Simulation summary

Crystal  Space group  System  Theory  Result
cubic CsK₃IBr₃  Pm-3m  neutral vacancy on the K sublattice, 32-atom supercell  DFT-r2SCAN  M_tot per cell 0.990 μB; largest atomic spin magnetic moment 0.094 μB
cubic Zr₃N₄  I-43d  neutral vacancy on the Zr sublattice, 28-atom supercell  DFT-r2SCAN  M_tot per cell 4 μB